Calculated properties

Task: estimate the rev-vdW-DF2 result for Sb-for-Se substitution in a freestanding 1T-phase SnSe2 monolayer.
Answer: favored charge state with the Fermi energy at the gap centre 1 e

Q: What does optB86b-vdW on r²SCAN geometries give for vacancy-mediated migration of La in ScAl in Pm-3m, No. 221 (substitutional on the Sc site, paired with a Sc vacancy, chemical potentials limited by the elemental phases or spontaneous vacancy formation, competing compounds neglected) (remark: the same calculation in r2SCAN missed its lab check; the whole cell distorts, so it may depend on the cell's size; may not be converged with the cell's size; an upper bound; diffusion in real samples may be far faster)?
A: The Q with thermal equilibrium vacancies (Sc-rich limit) is 2.69 eV and the Q with thermal equilibrium vacancies (Al-rich limit) is 1.74 eV.

Q: What does PBEsol ΔSCF on r²SCAN geometries give for an Al atom (bonded to 4 O at 1.73 to 1.81 Å; 3.4 Å into the amorphous Al2O3 from the electrode's outer plane) in a stack of amorphous Al2O3 between TaN(001) electrodes (remark: atoms' shifts narrowly missed their lab check; one small model of the interface; the stack has a lower, rebuilt form; the shift's zero is unsure by a few tenths of an eV; the frozen core made Al's shifts 12% off in test molecules)?
A: The Al 2p binding energy shift relative to the average in amorphous Al2O3 at 3 to 5.5 Å from the metal is -0.02 eV, the Al 2p BE shift excluding final-state screening, referenced to the mean line of the amorphous Al2O3 region 3 to 5.5 Å from the metal is -0.03 eV and the final-state contribution to the Al 2p core-level shift relative to the mean line in amorphous Al2O3 3 to 5.5 Å from the metal is 0.01 eV.

Task: estimate the ωB97X-D3(BJ) result for the gas-phase formation of SiH(CH2CH3)3 and Zn(C2H5)(CH3) from SiH(CH2CH3)2(CH3) and Zn(C2H5)2 via ligand exchange.
Answer: length of the first reactant's silicon–carbon bond undergoing reaction 1.87 Å, Mayer bond order of the reacting Si-C bond in the first reactant 1.13, Hirshfeld atomic charge on silicon in reactant 1 0.35 e, internuclear distance of the reacting Zn–C bond in the second reactant 1.96 Å, Zn–C Mayer bond order in the second reactant (reacting bond) 0.97 and Hirshfeld charge on Zn in the second reactant 0.48 e

Q: What does HSE06 on r²SCAN geometries give for an O atom (bonded to 3 In and 1 Zn; 3.31 Å from the defect) at an O vacancy holding one H (charge -1; as H on metal; the missing O was bonded to 1 In and 2 Zn; nearest metals Zn at 1.2 Å, In at 1.8 Å, Zn at 2.0 Å, Zn at 3.2 Å and Zn at 3.3 Å) in amorphous phase of In-Ga-Zn-O with 2:1:3 cation stoichiometry (remark: such values missed their lab check; a learned potential made the glass; it may ionize in a larger cell; metals trap two of the electrons, and in HSE06 such forms are almost never as stable as charge +1)?
A: The ¹⁷O C_Q is -3.77 MHz.

Q: What does HSE06 on r²SCAN geometries give for a Zn atom (bonded to 4 O at 1.92 to 2.15 Å) in a-GaZnO (Ga:Zn = 1:1) (quenched structure 3, no defects) (remark: such values missed their lab check; a learned potential made the glass)?
A: The ⁶⁷Zn quadrupolar coupling constant C_Q is -24.7 MHz.

Task: estimate the r²SCAN+rVV10 on rev-vdW-DF2 geometries result for an ordered monolayer of the carboxylic acid C19H38O2 (R-COOH → RCOO* + H*, R = octadecyl, H* on a surface anion) on bare tetragonal SrTiO3(001), SrO-ended (remark: not checked against measurements; a small difference, which magnifies errors).
Answer: differential reaction energy per molecule from 3.30 to 4.95 molecules/nm² (negative = favorable) -3.1 eV

Q: What does ωB97X-D3(BJ) give for gaseous MoO(SiHCl2)F3?
A: The dipole moment μ is 1.06 D.

Task: estimate the r²SCAN on HSE06 geometries result for the complex formed by a W-for-Hf substitution and a La-for-Hf substitution (W_Hf–La_Hf) in HfZrO4 in Pc, No. 7 (polar orthorhombic phase, Hf and Zr in alternate (001) planes, charge -2, spin 3/2, about C1 symmetry, nucleus: Hf with 7 O at 2.03 to 2.28 Å, 3.78 Å from the atom with the most spin) (remark: hardly checked against measurements for such a metal; the isotropic part lacks core polarization).
Answer: ¹⁷⁷Hf isotropic hyperfine parameter a_iso 1.60 MHz and ¹⁷⁷Hf anisotropic hyperfine parameter b (A∥ = a + 2b) -0.13 MHz

Q: What does r2SCAN meta-GGA give for β-Ga2O3 (C2/m) with 4.17% Ta occupancy of the Ga sublattice (N_Ta = 1.6×10²¹ cm⁻³) (periodically repeated neutral dopants, site with 6 O neighbors and point symmetry m, r2SCAN lattice constants of the pristine host, no SOC) (remark: the same calculation in HSE06 missed its lab check)?
A: The shift of the absorption onset to higher energy on filling the rigid bands of the undoped host with as many electrons is 1.370 eV, the optical mass m_opt of the unperturbed host bands filled to the same electron concentration is 0.485 m₀ and the bare plasma frequency ωp of the pristine host under rigid-band n-type doping to the same carrier density is 2.12 eV.

Task: estimate the r²SCAN ΔSCF result for a Cu-for-Ga substitution (Cu_Ga) in wurtzite GaN in P63mc, No. 186 (charge -2, atom: Cu with 4 N at 2.03 to 2.08 Å, part of the defect) (remark: such values missed their lab check, which had only other elements).
Answer: Cu 2p core-level shift with respect to the copper interstitial in the +1 charge state -4.21 eV, Cu 2p BE shift due to initial-state effects, relative to the Cu_i defect at q = +1 -3.88 eV and core-hole screening contribution to the Cu 2p binding-energy shift with respect to the copper interstitial with charge +1 -0.33 eV

Task: estimate the HSE06 ΔSCF result for an N atom (bonded to 1 H at 1.03 Å and 3 Si at 1.87 to 1.96 Å; bonded to the added H; 0.9 Å into the 4H-SiC from the interface at the C face (000-1) of 4H-SiC) at interstitial H (charge +1; 0.1 Å into the amorphous SiO2 from the interface at the C face (000-1) of 4H-SiC) in a stack of N-incorporated SiO2 on the polar surfaces of 4H-SiC (remark: atoms' shifts narrowly missed their lab check; one small model of the interface).
Answer: N 1s CEBE (zero at EV of 4H-SiC, scale calibrated to one measured line) 398.96 eV

Q: What does r²SCAN-D4/SMD//B3LYP-D4 give for the aqueous cleavage of the Si-O bond of Si(CH2Cl)(CH3)2-OSiH3 (a cluster model of a silylated oxide or low-k film) by acid hydrolysis with H3O⁺ (3 further explicit waters, etchant at 1 mol/L, direct path with no adduct) (remark: this method missed its lab check; probably too high, as the hydronium must stay beside the bond)?
A: The ΔG(separated reactants → reactant complex) at 25 °C is 32.9 kJ/mol, the transition-state Gibbs energy measured from the separated reactants, for formation of one Si-O bond, breaking of another and transfer of H, 25 °C is 102.7 kJ/mol and the ΔGPC relative to isolated reactants (T = 25 °C) is 45.4 kJ/mol.

Q: What does LAK on r²SCAN geometries give for an O atom (bonded to 1 In and 2 Ga; 2.84 Å from the defect) at an O vacancy holding two H (charge +2; as one H on metal and a hydroxyl; the missing O was bonded to 4 In; nearest metals In at 2.1 Å, In at 2.3 Å, In at 2.3 Å, In at 2.6 Å and Ga at 3.5 Å) in amorphous phase of In-Ga-Zn-O with 3:1:2 cation stoichiometry (remark: such values missed their lab check; a learned potential made the glass)?
A: The ¹⁷O C_Q is 4.53 MHz.

Q: What does r2SCAN meta-GGA give for a Mg interstitial (Mg_i) in MoSi2 in I4/mmm, No. 139 (remark: not checked against measurements; may not be converged with the cell's size; it pushes an atom of Si off its site)?
A: The dissolution energy of Mg, referenced to bulk Mg is 5.85 eV.

Q: What does HSE06 hybrid DFT give for a Bi-for-Ti substitution (Bi_Ti) in anatase (TiO2) (charge: 0 e, spin state: S = 1/2, approximate point group: -42m (D2d)) (remark: this charge is never the stable one)?
A: The sum of Bi atomic spin populations is 0.22 electrons, the sum of O atomic spin populations is 0.64 electrons and the sum of Ti atomic spin populations is 0.13 electrons.

Q: What does r2SCAN meta-GGA give for an O atom (bonded to 2 In and 1 Ga; 3.59 Å from the defect) at an O vacancy holding one H (charge -1; as H on metal; the missing O was bonded to 1 In and 2 Ga; nearest metals In at 1.8 Å, Ga at 2.0 Å, Ga at 2.2 Å, Ga at 3.3 Å and Ga at 3.5 Å) in a-InGaO (In:Ga = 1:5) (remark: not checked against measurements; a learned potential made the glass; metals trap two of the electrons, and in HSE06 such forms are almost never as stable as charge +1; without the cell's charged background, about 0.2 eV higher per unit of positive charge; with the core hole its sign may differ)?
A: The O 1s binding energy shift without final-state effects, relative to the O average in the defect-free film is -0.43 eV and the initial-state O 1s core-level binding energy shift relative to the same atom in the defect-free structure is 0.03 eV.

Q: What does HSE06 hybrid DFT give for the complex formed by a Ti-for-Al substitution and a C-for-N substitution (Ti_Al–C_N) in 2H-AlN (charge +1, spin 1/2, about C3v symmetry, nucleus: Ti with 3 N at 1.92 Å and 1 C at 1.97 Å, part of the defect, 1.97 Å from the atom with the most spin) (remark: transition-metal guests' couplings missed their lab check; the orbital term is left out, and may be large)?
A: The ⁴⁷Ti anisotropic hyperfine coupling b (A∥ = a + 2b) is -7.90 MHz.

Task: estimate the optB88-vdW//rev-vdW-DF2 result for the reaction Sc(N(CH3)2)3* → Sc(N(CH3)2)2* + N(CH3)2* on Al/Sc-terminated Al3Sc(111) precovered with 6.9 CH3 per nm² (surface cell area 2.03 nm²) (remark: the same calculation in rev-vdW-DF2 missed its lab check on clean surfaces' barriers; getting through the layer probably has a higher barrier; it binds differently on the clean surface).
Answer: ETS(covered) − ETS(clean), both relative to the gas phase 1.56 eV

Q: What does RPBE give for the complex formed by substitutional S and substitutional C (S_Ge–C_Ge) in diamond-cubic Ge in Fd-3m, No. 227 (C3v-symmetric defect of charge 0, computed at the measured unit-cell dimensions)?
A: The C–Ge separation averaged over 3 neighbours of the defect's carbon atom (64-site supercell, single-k-point sampling) is 1.949 Å and the S–Ge separation averaged over 3 neighbours of the defect's sulfur atom (64-site supercell, single-k-point sampling) is 2.413 Å.

Task: estimate the PBEsol + harmonic transition-state theory on rescaled r²SCAN geometries and vibrations result for S migration by the interstitial mechanism in Mo3Si in Pm-3n (under 1 bar of S2, as if the solution stayed dilute and no compound formed) (remark: not checked against measurements).
Answer: log₁₀ of the permeability Φ (atoms m⁻¹ s⁻¹) at 100 °C -48.7, log₁₀ of the permeability Φ (atoms m⁻¹ s⁻¹) at 400 °C -19.0 and log₁₀ of the permeability Φ (atoms m⁻¹ s⁻¹) at 800 °C -5.2

Task: estimate the r²SCAN+rVV10 result for a surface O atom (bonded to H and 2 Hf; 0.1 Å above the adsorbate-free surface's top heavy atom) beside reacted SiMe3(OH) (split into C3H9OSi (on Hf) and H (on O)) on clean monoclinic HfO2(-111) surface (adsorption density 0.76 nm⁻²) (remark: other products may be lower).
Answer: O–H bond length 0.96 Å, shortest O–Hf bond length 2.15 Å and maximum bond distance r_max(O–Hf) 2.23 Å

Q: What does DD-r²SCAN give for the complex formed by a F interstitial and a Si vacancy defect (F_i–v_Si) in 4H-SiC in P63mc, No. 186 (Si(h) site, total magnetization 1 μ_B (q = 0) and 2 μ_B (q = -1)) (remark: the spin is unsure; may be a broken-symmetry spin state; other motions may carry the capture; such barriers missed their lab check, and real ones can be far lower)?
A: The Marcus-theory energy barrier to electron capture, initial charge 0 is 0.79 eV.

Q: What does DFT-LDA give for a (110) superlattice composed of the perovskites BaTiO3 and BaSnO3 (2 and 2 cation planes in turn, stress-free, space group Pma2) (remark: not checked against measurements)?
A: The calculated E_gap is 2.41 eV.